compound & system & theory & remark & result \\
\hline
threefold-coordinated Ga atom with one dangling bond and three N neighbours, near the interface between SiO₂ and the polar faces of Al₀.₂₅Ga₀.₇₅N & within Al₀.₂₅Ga₀.₇₅N at 0.5 Å from interface 1, formed by SiO₂ and the metal-polar (0001) surface of Al₀.₂₅Ga₀.₇₅N & HSE & one site in one model; this method failed its lab check on Si and SiC; includes rebonding & vertical level above valence band of Al0.25Ga0.75N (charge 0 to +1) 1.87 eV; relaxation energy after the vertical transition (charge 0 to +1) 1.29 eV; mass-weighted displacement ΔQ between the charge states (+1/0) 7.1 amu^½ Å \\
O-enriched TiN(001)/monoclinic HfO₂(010)/TiN(001) heterostructure (O excess of 7.5 nm⁻²) & model's 10 O atoms bonded to two Ti and one Hf in the monoclinic HfO2(010) in a stack & PBEsol on r2SCAN geometries & atoms' shifts narrowly missed their lab check; one small model of the interface; the shift's zero is unsure by a few tenths of an eV & mean initial-state O 1s binding-energy shift (relative to the mean line 3 to 5.5 Å from the metal in the monoclinic HfO2(010)) -0.02 eV; lowest initial-state O 1s binding-energy shift (relative to the mean line 3 to 5.5 Å from the metal in the monoclinic HfO2(010)) -0.14 eV; highest initial-state O 1s binding-energy shift (relative to the mean line 3 to 5.5 Å from the metal in the monoclinic HfO2(010)) 0.25 eV \\
gas-phase reaction CF3 → CF2 + F & - & r2SCAN-D4//PBE0-D3(BJ) & - & bond dissociation enthalpy at 298 K 387.6 kJ/mol \\
nitrogen dangling bond (two silicon neighbors) with added hydrogen close to the interface between Si₄O₅N₂ and (001) silicon & z = 4.5 Å into amorphous Si₄O₅N₂, with z = 0 at interface 2 & HSE & one site in one model; a lower structure may be missing; not checked against measurements & passivation reaction energy (negative if exothermic) exchanging atoms with H2 molecules (Fermi level at mid-gap of Si) -1.85 eV \\
gas-phase dissociative electron attachment e⁻ + TaCpCl4 → TaCl4⁻ + Cp & - & r2SCAN-D4//ωB97X-D3(BJ) & not checked against measurements; a ground state's spin is unsure & thermochemical threshold energy at 0 K 1.04 eV \\
bare Mo(110) versus dried amorphous SiO2, with strained, exposed Si and 1.4 free OH per nm² & initial uptake of MoCl5 after the inhibitor aniline (100 Pa; a full layer wherever it stays), precursor pressure of 10 Pa & transition-state theory on r2SCAN+rVV10 (no better than guessing on published processes) & this method missed its lab check on sticking probabilities; first steps on ideal surfaces, not a film's selectivity; one patch of a glass that a learned potential made; the slab has a lower form; this approach missed its lab check on selectivity; uptake on dried SiO2 is rough & log10 of the uptake rate on Mo(110) over that on dried SiO2 (250 °C) 10.1 \\
adsorbate-free Mo(110) & Si atom (bonded to 4 Cl) of intact adsorbed SiCl4, adsorbate coverage of 0.89 per nm² & r2SCAN+rVV10 & at best metastable, as a reacted form is lower & shortest bond length Si-Cl 2.02 Å; longest bond length Si-Cl 2.05 Å; height above the adsorbate-free surface's top heavy atom 3.5 Å \\
gaseous WI3⁻ & quintet, anion of: tungsten triiodide & ωB97X-D3(BJ) & - & harmonic wavenumber (mode 1 of 6 in ascending order) 21 cm-1; harmonic wavenumber (mode 2 of 6 in ascending order) 47 cm-1; harmonic wavenumber (mode 3 of 6 in ascending order) 52 cm-1; harmonic wavenumber (mode 4 of 6 in ascending order) 154 cm-1; harmonic wavenumber (mode 5 of 6 in ascending order) 200 cm-1; harmonic wavenumber (mode 6 of 6 in ascending order) 212 cm-1 \\
reaction Ge(SH)₄(g) + e⁻ → Ge(SH)₃(g) + SH⁻(g) & - & CCSD(T)//ωB97X-D3(BJ) & not checked against measurements & thermochemical threshold energy at 0 K 0.87 eV \\
OH-covered a-SiO₂ with 4.1 OH nm⁻² & reaction O-H* + O-SiPh(OMe)2* → (O)2SiPh(OMe)* + MeOH (later ligand exchange; following O-H* + SiPh(OMe)3 → O-SiPh(OMe)2* + MeOH; the grafted Si is bonded to one O of the surface), slab model with a 1.45 nm² lateral cell & rev-vdW-DF2//r2SCAN+rVV10 & r2SCAN+rVV10 missed its lab check on barriers; a lower path may exist; may be largely strain; one patch of a glass that a learned potential made & activation barrier 1.70 eV; reverse barrier (from the adsorbed products) 0.75 eV \\
polar orthorhombic (Pca21) Hf0.5Zr0.5O2 with In on 3.12% of the cation sites and Ta on 3.12% of the cation sites & stress-free, one quasi-random Hf15Zr15InTaO64 cell, uniform polarization reversal with oxygen crossing the cation planes, through Pbcm & r2SCAN+rVV10 & - & mean travel of the anions relative to the cations 0.694 Å; effective charge of an anion over its travel -2.03 e \\
transition state of the gas-phase ligand exchange Pt(MeCp)(CH3)3 + SiH2Cl2 → Pt(MeCp)(CH3)2Cl + SiH2ClCH3 & on the singlet potential energy surface & ωB97X-D3(BJ) & - & magnitude of the imaginary frequency 113 cm-1; total Hirshfeld charge on the first reactant's atoms 0.57 e \\
B-doped wurtzite AlN with B on 2.08% of cation sites & fully relaxed, single Al₄₇BN₄₈ SQS & r²SCAN & the same calculation in r2SCAN+rVV10 missed its lab check & optical permittivity perpendicular to c 4.20; optical permittivity along c 4.38 \\
adsorbate-free Co(0001) & surface Co atom (bonded to H and 9 Co; level with the adsorbate-free surface's top heavy atom; one of 2 alike) beside reacted trisilylamine (split into H8NSi3 (on Co) and H (on Co)), adsorbate coverage of 1.19 per nm² & PBEsol ΔSCF on r2SCAN+rVV10 geometries & its lab check passed, but had no case like this; its calibration, in a metal, may not carry over; other products may be lower; about the mean of a spin-split line & core-level Co 2p3/2 binding energy (from the Fermi level, calibrated to one measured line) 778.19 eV \\
amorphous Al₂O₃ film surface with an areal OH density of 7.2/nm² & HfCl4 adsorbed on a full inhibitor layer of acetic acid (bound by AcOH + OH* → C2H3O2* + H2O; 5.4 per nm²), 1.11 nm² of surface per supercell & ωB97M-V//r2SCAN+rVV10 & not checked against measurements; includes a rearrangement of the surface; one patch of a glass that a learned potential made; the reference layer relaxed to a lower form; the slab has a lower form & molecular adsorption energy (negative if bound) -2.04 eV \\
4H-silicon carbide & substitutional phosphorus impurity at the silicon site paired with a hydrogen interstitial defect, hexagonal Si site, spin moment 1 μB in charge state +1 and 0 μB in charge state 0, metastable in charge state +1 & DD-r2SCAN + one-dimensional multiphonon theory with HSE06 coupling & one charge is never the lowest (negative U); other routes probably dominate; such values missed their lab check badly, and real capture can be far faster & direct multiphonon capture cross-section at 300 K (electron capture at charge +1) 2.9e-23 cm² \\
oxidative attack of H₂O₂ on the Si–Si bond of SiH₂(OH)–SiH₂OH (a cluster representing silicon) in water & 1 M etchant, +3 explicit H2O, multi-step oxidation & LC-ωPBE-D3(BJ)/SMD//B3LYP-D4 & this method missed its lab check; in ωB97M-V/SMD it lies below a neighboring minimum, so is no barrier from that side & Gibbs energy of the first transition state relative to the separated reactants (Si-O forms and 3 H transfers, 25 °C) 80.8 kJ/mol; Gibbs energy of the second transition state relative to the separated reactants (2 H transfers, 25 °C) 81.1 kJ/mol \\
reaction Al(N(CH3)2)(EtCp)* → Al(N(CH3)2)* + (EtCp)* on Al/Co-terminated CoAl(110) & - & harmonic transition-state theory on optB88-vdW//rev-vdW-DF2 & the same calculation in rev-vdW-DF2 missed its lab check on barriers; the program warned about an electronic state & log10 of the forward rate constant in s⁻¹ (200 °C) 10.8; log10 of the forward rate constant in s⁻¹ (300 °C) 11.4; log10 of the forward rate constant in s⁻¹ (400 °C) 11.8; log10 of the backward rate constant in s⁻¹ (300 °C, per site at unit coverages) 8.5 \\
CH₃CN adsorbed on the Ni(111) surface & - & r2SCAN+rVV10//rev-vdW-DF2 & the same calculation in rev-vdW-DF2 missed its lab check & adsorption energy (negative if bound) -1.79 eV; formation energy (against CH4(g), NH3(g) and H2(g)) 2.05 eV \\
Hf₀.₅Zr₀.₅O₂ in the polar orthorhombic Pca2_1 structure with Gd replacing 6.25% and Ga replacing 6.25% of the cations, charge-balanced by vacancies on 3.12% of the O sites & mechanically free, single Hf₁₄Zr₁₄Gd₂Ga₂O₆₂ SQS, monodomain, long axis as 1, polarization as 3, sign of P taken from the fluorite reference & r²SCAN & not checked against measurements & piezoelectric constant e33 -1.42 C/m²; piezoelectric constant e31 -1.33 C/m²; piezoelectric constant e32 -1.39 C/m²; piezoelectric constant e15 -0.07 C/m²; piezoelectric constant e24 0.63 C/m² \\
amorphous InGaZnO4 of low density (5.24 g/cm³) & Ga atom (with a share of the trapped electrons; neighbours O at 1.93, 2.02 and 2.05 Å; nearest metal Zn at 2.47 Å; 1.67 Å from the defect) at an O vacancy holding one H (charge -1; as H on metal; the missing O was bonded to 2 Ga and 1 Zn; nearest metals Zn at 1.5 Å, Ga at 1.7 Å, Ga at 2.1 Å, In at 3.3 Å and In at 3.8 Å) & r²SCAN & not checked against measurements; a learned potential made the glass; metals trap two of the electrons, and in HSE06 such forms are almost never as stable as charge +1; without the cell's charged background, about 0.2 eV higher per unit of positive charge; with the core hole its sign may differ & initial-state Ga 1s binding-energy shift (relative to its element's mean in the defect-free film) 0.00 eV; initial-state Ga 1s binding-energy shift (relative to the same atom without the defect) -0.46 eV \\
subsurface interstitial C under the Nb(110) surface & 1.6 C atoms/nm², most stable site 2.15 to 4.3 Å deep & rev-vdW-DF2 & - & height of C above the clean surface's top atoms -3.35 Å; distance from C to the nearest Nb 2.06 Å; Bader charge of C -1.70 e \\
a (111) superlattice of perovskite SrTiO3 and LaScO3 & 2 and 2 cation planes in turn, stress-free, space group P1, pseudocubic axes a ≤ b ≤ c, single domain at 0 K and fixed strain & LDA & the same calculation in r2SCAN+rVV10 missed its lab check; the cell is polar, so this may be a frozen ferroelectric's response; omits the quantum motion that keeps real SrTiO3 non-polar & lowest principal static permittivity 42.9; middle principal static permittivity 47.0; highest principal static permittivity 49.3 \\
[As(OH)₃] in water & S = 0 state in trigonal-pyramidal geometry & ωB97M-V/SMD//B3LYP-D4 with 12 explicit outer waters & a structure keeps a stray imaginary mode & mean total intrinsic atomic orbital charge on the outer waters -0.01 e \\
gaseous Zn(NMe2) & name: (dimethylamido)zinc & ωB97M-V without VV10//ωB97X-D3(BJ) & not checked against measurements & mean static electronic polarizability 11.0 Å³ \\
H-stacked WS₂-on-MoS₂ bilayer in AbA BaB registry & planes listed from the bottom, A/B/C for anions, layers strained to share one in-plane unit cell, doped via symmetric top and back gates, Fermi-Dirac smearing of 300 K, atomic coordinates frozen & rev-vdW-DF2 & not checked against measurements & share of the carriers on layer 1 from the bottom with 3×10¹³ holes per cm² 0.44; share of the carriers on layer 2 from the bottom with 3×10¹³ holes per cm² 0.56; share of the carriers on layer 1 from the bottom with 1×10¹³ holes per cm² 0.43; share of the carriers on layer 2 from the bottom with 1×10¹³ holes per cm² 0.57; share of the carriers on layer 1 from the bottom with 0.3×10¹³ holes per cm² 0.42; share of the carriers on layer 2 from the bottom with 0.3×10¹³ holes per cm² 0.58 \\
model Ru native oxide: disordered RuO₂ overlayer on Ru(0001), 3.8 OH per nm² & reaction Hf(NMe2)4 → C8H23HfN4* + H* (by C-H scission; Hf(NMe2)4 = tetrakis(dimethylamido)hafnium), 1.57 nm² of surface per supercell & optB88-vdW//r2SCAN+rVV10 & r2SCAN+rVV10 missed its lab check on barriers; its electronic state is in doubt; one patch of a glass that a learned potential made & transition-state energy (relative to the separated reactants) -2.37 eV \\
Ta_3 on clean GaN(101̄0) & most stable structure located, not reacted with the substrate & r2SCAN+rVV10 & this method missed its lab check; rests on an intact structure that is metastable against reacting with the surface; the flat form isn't level & binding energy per atom against isolated adatoms (positive if bound) 0.08 eV; energy to detach one atom as an isolated adatom 0.78 eV; energy per atom relative to the bulk metal 2.11 eV; binding energy per atom against free atoms (positive if bound) 6.20 eV \\
gas-phase dissociative electron attachment e⁻ + ZnHEt → ZnEt⁻ + H & - & CCSD(T)//ωB97X-D3(BJ) & not checked against measurements & thermochemical threshold energy at 0 K 2.52 eV \\
Al–Cu pair (neutral atoms, isolated) & lowest-lying state found, measured from the free-atom dissociation limit & scalar-relativistic Hartree-Fock & not checked against measurements & interaction energy (1.1 Å apart) 34.92 eV; interaction energy (1.2 Å apart) 22.67 eV; interaction energy (1.3 Å apart) 15.06 eV; interaction energy (1.4 Å apart) 10.15 eV; interaction energy (1.5 Å apart) 6.864 eV; interaction energy (1.6 Å apart) 4.615 eV \\
Y_i in amorphous InGaZnO₄ & charge state +3, averaged over cells & r²SCAN & not checked against measurements; a learned potential made the glass & barrier to migrate 10 Å from its lowest site 3.57 eV \\
gas-phase dissociation ZrCp(NH2)3⁺ → ZrCp(NH2)2 + NH2⁺ & - & ωB97M-V//ωB97X-D3(BJ) & not checked against measurements & dissociation energy at 0 K 7.31 eV \\